Simulation summary

crystal, symmetry, case, theory, remark, surface energy per unit area [J/m2]
CoAgAl2, P4/mmm, "(110) surface, 4.0 Å film", DFT (LDA), doubtful: it includes the strain energy of another functional's geometry, 1.92
NaCl-type ScS, -, "(110) surface, 9.1 Å slab", DFT-PBEsol, -, 1.18
zinc-blende BP, -, "(110) surface, 11.2 Å slab", PET-OMAD-S+D3(BJ) (machine-learned potential), -, 2.71
HfTiO₄, "P4̄2₁m, #113", "(100) surface, 9.3 Å slab", DFT-PBE, doubtful: it includes the strain energy of another functional's geometry, 0.85
WMo, "Imma, #74", "(001) surface, 4.4 Å slab", MACE-MPA-0 (machine-learned potential), -, 2.83
TaWMo₂, "Fm3̄m, #225", "(110) surface, 6.7 Å slab", PET-OMAD-S (machine-learned potential), -, 3.18
InGaAl2P4, R3m, "(11-20) surface, 9.8 Å film", PET-OMAD-S (machine-learned potential), -, 0.85
AuAg, "R3̄m, #166", "(112̄0) surface, 4.4 Å slab", WC, doubtful: it includes the strain energy of another functional's geometry, 1.20
TiW, "Cmmm, #65", "(100) surface, 7.8 Å slab", DFT-PBE, doubtful: it includes the strain energy of another functional's geometry, 2.62
Ti₂Ag, "I4/mmm, #139", "(110) surface, 10.4 Å slab", EAM (force field), -, 1.27
GeSiO4, P21/c, "(001) surface, 9.4 Å film", DFT-PBEsol, -, 1.81
VNbC2, R-3m, "(10-10) surface, 5.3 Å film", PET-OMat-S (machine-learned potential), -, 2.88